Computed values

[r²SCAN+rVV10] Sb2 Se1 Y3 in Immm: shear modulus = 44 GPa, Young's modulus = 110 GPa
[HSE06] Cu2ZnSiSe2S2 in C2: theoretical bandgap = 2.1 eV
[r2SCAN] Be2 Se3 Zn1 in Cc: E_f = -0.9 eV per atom
[r2SCAN] Ba6 Pd1(1 0 1) in Pnma: specific surface energy = 0.3 J/m^2
[r²SCAN+rVV10] Br1 I2 In1 in P1: theoretical bandgap = 2.1 eV
[RPBE] As1 In2 Te3(0 1 3) in Immm (remark: perhaps lowered by a distortion): specific surface energy = 0.0 J/m^2
[r2SCAN] Co1 Fe6 Si1(1 1 3) in P4/mmm: specific surface energy = 2.4 J/m^2
[r2SCAN] BaPd3Au2 in P6/mmm, (10-11) surface: specific surface energy = 1.2 J/m^2
[r²SCAN+rVV10] Ca2MgBi2 in Cmc21: K0 = 33 GPa
[r²SCANh] Ag16 Al8 Ga7 S32 Sb1 in P1, NM calculation: volume per atom = 22 Å3/atom
[r²SCAN+rVV10] Ca2 Ga1 Se5 Tm1 in Cmc2_1: calculated density = 5.38 g/cm³, energy relative to the most stable decomposition products = 32 meV per atom
[r2SCAN] Ir1 La1 O4 in P2_1/c (remark: with most of the surface rearranged): average surface energy γ_avg of the Wulff particle = 0.769 J/m^2, Wulff shape flatness = 1.27, elongation of the equilibrium crystal shape = 1.11, formation energy of a 5 nm nanoparticle = -1.864 eV per atom